First-principles data

Yb2Ti2O7 in Fd-3m; r2SCAN; net magnetic moment μ: 0.18 Bohr magnetons per atom
Sr₂CoN₂ in #139; r2SCAN; net magnetic moment μ: 0.00 Bohr magnetons per atom
Ce₄NS₃Cl₃ in #36; r2SCAN; net magnetic moment μ: 0.18 Bohr magnetons per atom
Y3RuO7 in Amm2; r2SCAN; net magnetic moment μ: 0.00 Bohr magnetons per atom
NbVO₄ in #35; r2SCAN+U; net magnetic moment μ: 0.00 Bohr magnetons per atom
RbGdS2 in R-3m; r2SCAN+rVV10; net magnetic moment μ: 0.00 Bohr magnetons per atom
ZnMnSn₂O₆ in #146; r2SCAN+U; net magnetic moment μ: 0.00 Bohr magnetons per atom
FePdPt₂O₆ in #65; r2SCAN+U; net magnetic moment μ: 0.00 Bohr magnetons per atom
In2CrSbO8 in Cmmm; r2SCAN+U; net magnetic moment μ: 0.00 Bohr magnetons per atom
Ni15O28 in P-1; r2SCAN+U; net magnetic moment μ: 0.02 Bohr magnetons per atom
Mn(SO₄)F in #15; r2SCAN+U; net magnetic moment μ: 0.00 Bohr magnetons per atom
MgGaCrS₄ in #74; r2SCAN; net magnetic moment μ: 0.00 Bohr magnetons per atom
Cu₂UO₂(PO₄)₂ in #12; r2SCAN; net magnetic moment μ: 0.00 Bohr magnetons per atom
ZnCoAl₄O₈ in #216; r2SCAN+U; net magnetic moment μ: 0.00 Bohr magnetons per atom
CrTiNbO₆ in #102; r2SCAN+U; net magnetic moment μ: 0.00 Bohr magnetons per atom
La₆MnSn₂S₁₄ in #143; r2SCAN; net magnetic moment μ: 0.22 Bohr magnetons per atom
AgAu2O4 in I41/a; r2SCAN; net magnetic moment μ: 0.14 Bohr magnetons per atom
Fe₂GeO₅ in #2; r2SCAN+U; net magnetic moment μ: 0.00 Bohr magnetons per atom
6H-A phase of Ba₃NiSb₂O₉; r2SCAN+U; net magnetic moment μ: 0.00 Bohr magnetons per atom
huntite-type YbAl₃(BO₃)₄; r2SCAN; net magnetic moment μ: 0.05 Bohr magnetons per atom
CsGdTe₄ in #125; r2SCAN+rVV10; net magnetic moment μ: 0.00 Bohr magnetons per atom
MgV₃O₉ in #15; r2SCAN; net magnetic moment μ: 0.08 Bohr magnetons per atom
WO₂F in #15; r2SCAN+U; net magnetic moment μ: 0.00 Bohr magnetons per atom
SrPdIrO₆ in #163; r2SCAN; net magnetic moment μ: 0.00 Bohr magnetons per atom